rhombohedral CuGaF4 [R-3m]; vdW-DF-cx (remark: doubtful); DOS within ~0.2 eV of EF: 0.316 states/eV per atom